InNZr2 [P63/mmc], +6.75% shear strain between [0001] and [1-100] / DFT-HSE06 / calculated band gap: 0.0 eV
Ti2VW3 [P4/mmm] / DFT-HSE06 / calculated band gap: 0.0 eV
MgMnMo2O8 [P2], +0.5% biaxial strain in the (010) plane / DFT-HSE06 / calculated band gap: 2.6 eV
S4Se2Ta2W [P-6m2], -1.5% biaxial strain in the (0001) plane / rev-vdW-DF2 / calculated band gap: 0.0 eV
SrCaPt6In4 [P6/mmm] / DFT-HSE06 / calculated band gap: 0.0 eV
NiSeTl [C2/m] / DFT-r2SCAN / calculated band gap: 0.0 eV
Al4As3In2Sb3 [P3m1] / DFT-HSE06 / calculated band gap: 0.3 eV
ClGaN [C2/m] / r2SCAN0 / calculated band gap: 4.8 eV
Mn3Sn [Fm-3m], -4.5% uniaxial strain along [001] / DFT-HSE06 (remark: not the ground state) / calculated band gap: 0.0 eV; vs measured: unstrained Mn3Sn (P63/mmc): band gap = 0 eV (a metal, no gap)
Ca2MnI6 [P-31m] / GW (G0W0@r2SCAN) / calculated band gap: 4.9 eV
ordered Mg0.5Hg0.5S [Pmc21] / DFT-HSE06 / calculated band gap: 2.2 eV
Sc4InSnC2 [P-6m2], on the lattice of Ti4InSnC2 / GAM / calculated band gap: 0.0 eV
ordered Hf1.5Ti0.5CrSi2 [Amm2], +2% uniaxial strain along [100] / DFT-PBEsol / calculated band gap: 0.0 eV
Fr2H4Ni [I4/mmm], at 4.5 GPa / DFT (LDA) / calculated band gap: 0.9 eV
Hf4O4TeS3 [I4mm], I4mm order with 57% unlike pairs / r2SCAN+D3(BJ) / calculated band gap: 1.7 eV
C14H16Cl2N2O6 [P-1], -2.4% biaxial strain in the (100) plane / DD-r2SCANH / calculated band gap: 4.1 eV
HLi2PS4 [P1] / DFT (LDA) / calculated band gap: 2.4 eV
ordered Al2SiSe0.5S0.5 [Aem2] / DFT-HSE06 / calculated band gap: 0.8 eV
AgLuMo2O8 [P-3m1], at 10 GPa / N12-SX / calculated band gap: 4.1 eV; vs measured: AgLuMo2O8 (scheelite-type, I41/a) at ambient pressure: band gap = 3.08 eV
Rh7Tl [Fm-3m] / r2SCAN+SOC / calculated band gap: 0.0 eV
O2RbY [R-3m] / PBEsol0 / calculated band gap: 5.8 eV
AuInSnTe4 [I-4], on the lattice of AgInSnTe4 / evGW0@r2SCAN / calculated band gap: 0.9 eV
HfZrTiN3 [P21/m] / DFT (LDA) / calculated band gap: 0.0 eV
B2BaBe2F2O6Zn [P-3] / GLLB-SC / calculated band gap: 8.3 eV